Calculated properties

Crystal, Case, Method, Remark, E_ads of the molecule (negative = bound) [eV]
amorphous HfO2 with 6.7 OH per nm², "HfCl4 adsorbed on a full inhibitor layer of HCOOH (bound by HCOOH + OH* → CHO2* + H2O; 6.7 per nm²), less one molecule per cell,, 1.19 nm² cell", optB88-vdW//r²SCAN+rVV10, not checked against measurements; one patch of a glass that a learned potential made, -1.27